Computed values

Calculations on Co at the Ir Σ11 (113) symmetric tilt GB with [1-10] tilt axis (fcc) (substituting on the most open Ir site, one solute atom per 0.86 nm²) with r2SCAN (remark: this method missed its lab check) yield a dopant or impurity segregation energy, bulk Ir substitutional site as zero (negative if trapped) of 0.07 eV.